Computed values

Compound & Space group & Theory & Remark & Energy of mixing ΔE$_{mix}$ (reference states: Co$_3$CuAl$_2$ and Co$_3$RuAl$_2$, both in space group P4mm) [meV atom⁻¹] \\
\hline
Co6CuRuAl4 & I4mm & PET-OMat-S (machine-learned potential) & doubtful: the cell and its end members may not have kept one structure & 16.99 \\